First-principles data

DFT-PBEsol gives InGaS2 in P-6m2 a calculated minimum direct band gap of 0.943 eV. GW (G0W0@PBE) predicts that TlCl in Cmcm has a calculated minimum direct band gap of 3.660 eV. In the lab, TlCl (CsCl structure, Pm-3m) shows a smallest direct gap of 3.41 eV (4.2 K, X6+ to X6-). HSE06@PBE predicts that ordered GaSb0.25P0.75 in P-43m has a calculated minimum direct band gap of 1.038 eV. B3LYP gives ordered In0.5Al0.5N in P3m1 (on the lattice of InGaN2) a calculated minimum direct band gap of 2.422 eV. Experimentally, In0.5Al0.5N (alloy, wurtzite, P63mc) has an optical gap of 2.56 eV (film, sputtered on sapphire, degenerate n-type 10^20-10^21 cm-3, Burstein-Moss shifted).